Computed values

substitutional nitrogen impurity (N_O) in amorphous InGaZnO₄, at an O position whose bonds measured 1.85 and 1.86 Å to Ga and 2.11 Å to Zn before the defect was introduced | HSE06 hybrid DFT (remark: a learned potential made the glass; not checked against measurements, and a related check on crystals missed; one site in one model) | reaction energy of filling the O vacancy (negative if favourable) (from ½N2, charge 0 when empty and -1 when filled, Fermi level at the conduction band minimum): 0.30 eV | reaction energy of filling the O vacancy (negative if favourable) (from ½N2, charge +2 when empty and -1 when filled, Fermi level at the conduction band minimum): 0.15 eV